Computed values

1. GaBNSb (space group R3m, rhombohedral): rev-vdW-DF2 energy of formation -0.01 eV per atom
2. NiSnBO<sub>4</sub> (space group Cmce, orthorhombic): r²SCAN net moment 0.00 μB per atom